With r2SCAN+U, we obtain for NiRhRuO6 in P-31c a gap slope with pressure of -7.6 meV/GPa, a theoretical gap slope with log volume of 1.10 eV, a theoretical least direct gap slope with log volume of 1.08 eV, a log moment slope with log volume of 0.65 and a hydrostatic bulk modulus of 145 GPa.
Calculations on SnAl<sub>4</sub>Te<sub>7</sub> in Pmn2<sub>1</sub>, no. 31 with r2SCAN+rVV10 yield a gap slope with pressure of -103 meV/GPa, a theoretical gap slope with log volume of 2.20 eV, a theoretical least direct gap slope with log volume of 3.31 eV and a hydrostatic bulk modulus of 21.4 GPa.
Calculations on FeCuAgF<sub>6</sub> in C2/c, no. 15 with r2SCAN+U yield a gap slope with pressure of -68.8 meV/GPa, a theoretical gap slope with log volume of 2.87 eV, a theoretical least direct gap slope with log volume of 2.84 eV, a log moment slope with log volume of 0.05 and a hydrostatic bulk modulus of 41.8 GPa.
With r²SCAN, we obtain for AlCr3VS8 in R3m a gap slope with pressure of -9.8 meV/GPa, a theoretical gap slope with log volume of 0.67 eV, a theoretical least direct gap slope with log volume of 0.67 eV, a log moment slope with log volume of 0.45 and a hydrostatic bulk modulus of 68.3 GPa.
Calculations on BaSe2F10 in C2/c with r2SCAN+rVV10 yield a gap slope with pressure of -18.0 meV/GPa, a theoretical gap slope with log volume of 0.52 eV, a theoretical least direct gap slope with log volume of 0.28 eV and a hydrostatic bulk modulus of 29.0 GPa.
With r2SCAN+U, we obtain for Cr2Si2O7 in C2/m a gap slope with pressure of 13.7 meV/GPa, a theoretical gap slope with log volume of -2.64 eV, a theoretical least direct gap slope with log volume of -2.77 eV, a log moment slope with log volume of 0.21 and a hydrostatic bulk modulus of 192 GPa.
Calculations on trigonal Se in P3<sub>1</sub>21, no. 152 with r2SCAN+rVV10 yield a gap slope with pressure of -197 meV/GPa, a theoretical gap slope with log volume of 3.00 eV, a theoretical least direct gap slope with log volume of 3.67 eV and a hydrostatic bulk modulus of 15.3 GPa. Experiment gives it a pressure slope of the gap of -200 meV/GPa and a bulk modulus of 7.9 GPa (298 K, isothermal, crystalline).
With r2SCAN+rVV10, we obtain for CdRb<sub>2</sub>P<sub>2</sub>Se<sub>6</sub> in P2<sub>1</sub>/c, no. 14 a gap slope with pressure of -10.9 meV/GPa, a theoretical gap slope with log volume of 0.21 eV, a theoretical least direct gap slope with log volume of 0.34 eV and a hydrostatic bulk modulus of 19.4 GPa.
Calculations on AgCuGa2Te2Se2 in C2 with r2SCAN+rVV10 yield a gap slope with pressure of 55.3 meV/GPa, a theoretical gap slope with log volume of -3.26 eV, a theoretical least direct gap slope with log volume of -3.26 eV and a hydrostatic bulk modulus of 58.9 GPa.
Calculations on SnY<sub>2</sub>S<sub>4</sub> in Fd-3m, no. 227 with r2SCAN+rVV10 yield a gap slope with pressure of -99.8 meV/GPa, a theoretical gap slope with log volume of 5.85 eV, a theoretical least direct gap slope with log volume of 4.10 eV and a hydrostatic bulk modulus of 58.6 GPa.
Calculations on TaCuAg<sub>2</sub>Te<sub>4</sub> in P-42m, no. 111 with r2SCAN+rVV10 yield a gap slope with pressure of -52.6 meV/GPa, a theoretical gap slope with log volume of 1.41 eV, a theoretical least direct gap slope with log volume of 0.61 eV and a hydrostatic bulk modulus of 26.9 GPa.
With r2SCAN+U, we obtain for CaFe5O7 in Cmcm a gap slope with pressure of -18.5 meV/GPa, a theoretical gap slope with log volume of 2.89 eV, a theoretical least direct gap slope with log volume of 3.00 eV, a log moment slope with log volume of 0.10 and a hydrostatic bulk modulus of 156 GPa.